DFT results

Compound; Space group; System; Method; Remark; Result
RaAs2O6; P-31m, trigonal; -; r2SCAN; -; hole conductivity effective mass (directional harmonic mean) 2.233 m_0
GaCu2Ag; P4/mmm, tetragonal; -; PBEsol; -; volume 13.5 Å³/atom
Ti2Au2AlTl; P-4m2, tetragonal; -; r2SCAN+rVV10; -; volume 19.8 Å³/atom
Cu4SnPbS4Se2; Cm, monoclinic; -; r2SCAN; -; D(E) averaged from about 0.4 eV below to about 0.4 eV above E_F 0.375 states/eV per atom
TaCoNi2Si5; Imm2, orthorhombic; -; LDA; -; calculated bandgap energy 0.00 eV
HfFe5; F-43m, cubic; ε_biax = +2% in the (001) plane; HSE06; -; total magnetic moment per atom 2.04 Bohr magnetons per atom
Ti2PtAl3; Cmmm; -; PET-OMat-S (machine-learned potential); -; "VRH shear modulus G 69.06 GPa; Young's modulus E in the Hill approximation 175.6 GPa; ν_H 0.272; polycrystalline longitudinal elastic wave velocity v_l 5.771 km s⁻¹; v_t (polycrystal) 3.232 km s⁻¹; θ_D from the mean sound velocity 429.0 K"
NiAs-type ScTe; -; +1.5% shear deformation between [1-100] and [11-20]; PBEsol; -; "D(E) averaged from about 0.2 eV below to about 0.2 eV above E_F 0.792 states/eV per atom; total energy per atom referenced to zero strain 0.566 meV/atom; stress in shear 0.476 GPa"
Ti2SnP; P63/mmc, hexagonal; -; r2SCAN; -; "R(589 nm) 49.10 %; real part of the complex refractive index at 589 nm 3.203; optical constant k at λ = 589 nm 2.740; real part of the complex refractive index at 193 nm 1.252; optical constant k at λ = 193 nm 2.420"
YNi4SnAl2; R-3m, rhombohedral; -; HSE06; without LO-TO splitting; highest-frequency Γ mode without LO–TO splitting 338 1/cm
TiPdGe; Pnma, orthorhombic; -1.5% biaxial (100) strain at constant perpendicular cell length; LDA; -; "D(E) averaged from about 0.4 eV below to about 0.4 eV above E_F 0.415 states/eV per atom; total energy per atom referenced to zero strain 10.09 meV/atom; mean in-plane stress (negative in compression) -7.160 GPa"
CeRu2As2; I4/mmm, tetragonal; -; PBEsol; -; volume 17.5 Å³/atom